Task: estimate the r2SCAN result for Ca2Ge4Pt3Sc (space group P-4m2).
Answer: CIE 1976 lightness 77, a* value -3, CIE 1976 b* coordinate 2 and CIELAB chroma 3

Task: estimate the r2SCAN result for Y3CuGa3 (space group C2/m).
Answer: CIE 1976 lightness 74, a* value 2, CIE 1976 b* coordinate 9 and CIELAB chroma 9

Task: estimate the r2SCAN result for AgCu2GeSe4 (space group I-42m).
Answer: CIE 1976 lightness 55, a* value 3, CIE 1976 b* coordinate 1 and CIELAB chroma 3

Task: estimate the r2SCAN result for IrMg (space group Cmmm).
Answer: CIE 1976 lightness 79, a* value 1, CIE 1976 b* coordinate 3 and CIELAB chroma 3

Task: estimate the r2SCAN result for Al7SiSr2 (space group P-4m2).
Answer: CIE 1976 lightness 82, a* value 0.00, CIE 1976 b* coordinate -3 and CIELAB chroma 3

Task: estimate the r2SCAN+rVV10 result for Ba6S5F (space group C2/m).
Answer: CIE 1976 lightness 36, a* value -2, CIE 1976 b* coordinate -10 and CIELAB chroma 10

Q: What does r2SCAN give for AlNb8 (space group Fmmm)?
A: The CIE 1976 lightness is 82, the a* value is 2, the CIE 1976 b* coordinate is 8 and the CIELAB chroma is 8.

Task: estimate the r2SCAN result for C3SnZr4 (space group P63/mmc).
Answer: CIE 1976 lightness 76, a* value 1, CIE 1976 b* coordinate 4 and CIELAB chroma 4

Task: estimate the r2SCAN result for SrCa2Mg2 (space group P4/mbm).
Answer: CIE 1976 lightness 84, a* value -4, CIE 1976 b* coordinate 8 and CIELAB chroma 10

Task: estimate the r2SCAN result for Al4Pd5Zr (space group P4/mmm).
Answer: CIE 1976 lightness 80, a* value 1, CIE 1976 b* coordinate 30 and CIELAB chroma 30

Q: What does r2SCAN give for Ga2MgPd3 (space group P4/mmm)?
A: The CIE 1976 lightness is 76, the a* value is 12, the CIE 1976 b* coordinate is 11 and the CIELAB chroma is 16.

Task: estimate the r2SCAN result for Ni5S4 (space group I-42m).
Answer: CIE 1976 lightness 79, a* value 0.00, CIE 1976 b* coordinate 7 and CIELAB chroma 7